formula & case & method & remark & net Bader charge of the reacting O atom at the TS [e] & net Bader charge of the reacting H atom at the TS [e] & net Bader charge of the reacting Mo atom at the TS [e] & net Bader charge of the reacting Cl atom at the TS [e] \\
\hline
amorphous SiO2 with 4.1×10¹⁴ OH/cm² & reaction O-H* + MoO2Cl2 → O-MoO2Cl* + HCl at a full inhibitor layer of aniline (bound by aniline + OH* → C6H6N* + H2O; 3.4 per nm²), supercell area of 1.45 nm² & r2SCAN+rVV10 & one patch of a glass that a learned potential made; the slab has a lower form & -1.50 & 0.46 & 2.57 & -0.48 \\